compound; symmetry; case; functional; result
PtSi; P2_13; -; AM05; DOS within ~0.2 eV of EF 0.213 states/eV per atom
Ti8CN3; C222; +2.4% biaxial strain in the (001) plane; LDA; "DOS within ~0.4 eV of EF 0.509 states/eV per atom; E_strained − E_unstrained 13.34 meV/atom; mean in-plane stress σ∥ (positive = tensile) 7.138 GPa"
BaSnPCl; R3m; -; PBEsol; formation enthalpy -1.2 eV/atom
Ba2SrTi3O9; Cmmm; at p = 10 GPa; rigid-ion Morse (force field); volume per atom 12 A^3/atom